tetragonal K$_{2}$NaMnF$_{6}$ [I4/mmm] by PBE+U → lattice constant a 5.895 Å, cell parameter along the c axis 8.746 Å [experiment: a = 5.778, c = 8.577 Å (tetragonal distorted elpasolite)]
RuPtO4 [Cmmm] by PBEsol → ρ 9.419 g/cm3, average nearest-neighbor distance 1.953 Å, lattice constant a 6.361 Å, b-axis lattice constant 6.367 Å, cell parameter along the c axis 3.136 Å, ⟨d$_{NN}$⟩ (Ru site, 6-fold coordination) 1.958 Å
MoS2, sheet, -1.6% uniaxial strain in its plane, at right angles to a shortest lattice vector by PBEsol → electron affinity (EA) 4.0 eV
orthorhombic ordered Sc$_{0.75}$Ga$_{0.25}$N [Cmmm] by PBEsol → atomic volume 11 Å³ per atom